Computed values

We ran r2SCAN+SOC on free carriers (electrons) in O3-NaScO$_2$ in R$\bar{3}$m and found that its S (600 K, doping 1e+18 cm⁻³) is -717 uV/K, its S (600 K, doping 1e+19 cm⁻³) is -519 uV/K, its S (600 K, doping 1e+20 cm⁻³) is -323 uV/K and its S (600 K, doping 1e+21 cm⁻³) is -146 uV/K.

When CuAu-I-type Ga$_2$SbAs (at 600 K) is calculated with r2SCAN+rVV10, the lattice thermal conductivity along the a axis is 12 W/(m·K), the lattice thermal conductivity along the b axis is 12 W/(m·K) and the κ$_L$,c is 11 W/(m·K).